DFT results

Q: What does r2SCAN give for CdZn2SeTe2 (Cm)?
A: The mass per unit volume is 5.606 g cm⁻³, the average nearest-neighbor distance ⟨dNN⟩ is 2.563 Å, the cell parameter a is 14.33 Å, the unit-cell parameter b is 4.302 Å, the unit-cell edge length c is 6.113 Å and the conventional unit cell angle β is 114.8 °.